Calculated properties

r²SCAN predicts that Li4Cu2Ag3 (P-1) has a calculated band gap of 0.00 eV.

DD-r²SCANH with spin-orbit coupling predicts that ScIn3S6 (scandium indium sulfide) (R3) has a calculated band gap of 2.59 eV.

G0W0 with spin-orbit coupling gives Sr2HfO4 (Pbam) a calculated band gap of 5.66 eV.

an optimally tuned hybrid with spin-orbit coupling gives In2AlP3 (Cc) a calculated band gap of 2.31 eV.

HSE predicts that Mg2In2Te5 (magnesium indium telluride) (P-3m1) has a calculated band gap of 1.13 eV.

rev-vdW-DF2 predicts that BiScS3 (bismuth scandium sulfide) (R3c) has a calculated band gap of 1.57 eV.

HSE predicts that strontium zirconium oxide (Cmcm) has a calculated band gap of 5.11 eV.

HSE gives Al2SeO6 (P42/mnm) a calculated band gap of 3.77 eV.